First-principles data

Within rMS-RPBEl, tetragonal Fe2 O9 Pb3 Ru1 [P4/mmm, no. 123] (remark: doubtful: the cells may be in different spin or electronic states, so their differences needn't come from the stated change) is found to have a volume of 12 Å³/atom. triclinic Br3 Cl2 Ge1 I1 Rb2 [P1, no. 1] was studied in DFT-r2SCAN, where its electron effective mass m* equals 0.71 m0.